Computed values

compound & space group & case & method & remark & result \\
\hline
adsorbate-free W(110) & - & Nb atom (in Cl2Nb; bonded to 2 Cl, and to 4 W of the surface) of reacted NbCl5 (split into Cl2Nb (on W) and 3 × Cl (on W)), θ = 0.88 nm⁻² & r²SCAN on r²SCAN+rVV10 geometries & other products may be lower & Bader charge on Nb in the ground state 1.02 e; net Bader charge of the core-ionized niobium atom, core-hole charge included 0.57 e; Bader electrons gained by the adsorbate upon core-hole creation (overestimates the charge transfer) 1.37 \\
lone niobium atom on a free-standing one-layer 1T-ZrS$_2$ membrane with two S vacancies, one in each face and as near each other as possible & - & adatom at its binding site & r²SCAN+rVV10 & - & Q$_B$(Nb) 0.81 e; local magnetic moment on the Nb atom from Hirshfeld partitioning 0.10 μB; total magnetisation 1 μB; d$_{min}$(Nb–S) 2.35 Å; d$_{min}$(Nb–Zr) 2.92 Å \\
platinum & #225 & Nb_Pt at the (111) CTB & r2SCAN & - & Bader charge of Nb at the site nearest the fault plane 1.77 e; d$_{min}$(Nb–X) at the site nearest the fault plane, X = any neighboring atom 2.754 Å; niobium Bader net charge away from the fault (bulk-like site) 1.78 e; Nb nearest-neighbour distance far from the fault plane 2.749 Å; V$_{rel}$ (far from the fault) 1.5 Å³ \\